Calculated properties

crystal	space group	case	measured	theory	static relative permittivity
Bi2SiO5	Cmc21	-3% uniaxial strain along [100], other dimensions held	unstrained Bi2SiO5 (orthorhombic, Cmc21): static permittivity 30	r²SCAN	36.0
NiAs-type baria	No. 194	-	BaO (rocksalt, Fm-3m): static permittivity 34	r²SCAN	23.3
Mg2SrS3	P-3m1	-	-	GGA-PBEsol	14.9
K2AlF5	P4/mmm	-	-	GGA-PBEsol	6.1